formula	case	functional	remark	result
oxygen vacancy (V_O) in amorphous indium zinc oxide with In:Zn = 1:2	156-atom sample no. 7, Fermi level at the conduction band minimum, against ½O2	DD-PBE0	a learned potential made the glass; not checked against measurements	ΔE$_{f}$ of the most stable configuration among the sites, q = 0 2.57 eV
an O vacancy in amorphous In-Ga-Zn oxide (In:Ga:Zn = 5:1:3)	168-atom sample no. 2, Fermi level at the conduction band minimum, against ½O2	DFT-HSE06	a learned potential made the glass; not checked against measurements	ΔE$_{f}$ of the most stable configuration among the sites, q = +2 1.14 eV
interstitial H in amorphous In-Sn-Zn oxide (In:Sn:Zn = 3:1:2)	145-atom sample no. 3, Fermi level at the conduction band minimum, against ½H2	HSE06 (relaxed in HSE06)	a learned potential made the glass; not checked against measurements	ΔE$_{f}$ of the most stable configuration among the sites, q = +1 -1.29 eV; defect formation energy at the lowest-energy site (q = -1, only the hydride counted for q = -1) 1.16 eV; formation energy of a hydroxyl with two nearby trapped electrons at the most stable site in charge state -1 0.16 eV
interstitial H in amorphous In-Ga-Zn oxide (In:Ga:Zn = 1:4:1)	174-atom sample no. 5, Fermi level at the conduction band minimum, against ½H2	DFT-HSE06	a learned potential made the glass; not checked against measurements	formation energy of a hydroxyl with two nearby trapped electrons at the most stable site in charge state -1 0.10 eV
interstitial H in amorphous In-Ga-Zn oxide (In:Ga:Zn = 3:1:1)	168-atom sample no. 4, Fermi level at the conduction band minimum, against ½H2	HISS	a learned potential made the glass; not checked against measurements; includes a lasting rearrangement of the glass	formation energy of a hydroxyl with two nearby trapped electrons at the most stable site in charge state -1 0.14 eV
amorphous indium tungsten zinc oxide (In:W:Zn = 3:1:2 in atomic ratio) with interstitial hydrogen	155-atom sample no. 2, Fermi level at the conduction band minimum, against ½H2	DD-PBE0	a learned potential made the glass; not checked against measurements	ΔE$_{f}$ of the most stable configuration among the sites, q = +1 -0.18 eV; defect formation energy at the lowest-energy site (q = -1, only the hydride counted for q = -1) -0.33 eV
amorphous indium gallium magnesium oxide (In:Ga:Mg = 1:1:1 in atomic ratio) with interstitial hydrogen	154-atom sample no. 6, Fermi level at the conduction band minimum, against ½H2	DFT-r2SCAN	a learned potential made the glass; not checked against measurements	ΔE$_{f}$ of the most stable configuration among the sites, q = +1 -0.84 eV; defect formation energy at the lowest-energy site (q = -1, only the hydride counted for q = -1) 0.49 eV
interstitial hydrogen in amorphous SnO$_{2}$	156-atom sample no. 4, Fermi level at the conduction band minimum, against ½H2	HSE06 (relaxed in HSE06)	a learned potential made the glass; not checked against measurements	ΔE$_{f}$ of the most stable configuration among the sites, q = +1 -1.90 eV; defect formation energy at the lowest-energy site (q = -1, only the hydride counted for q = -1) 0.37 eV
amorphous indium tin zinc oxide (In:Sn:Zn = 4:1:1 in atomic ratio) with interstitial hydrogen	150-atom sample no. 4, Fermi level at the conduction band minimum, against ½H2	DFT-r2SCAN	a learned potential made the glass; not checked against measurements	ΔE$_{f}$ of the most stable configuration among the sites, q = +1 -1.56 eV; defect formation energy at the lowest-energy site (q = -1, only the hydride counted for q = -1) 1.44 eV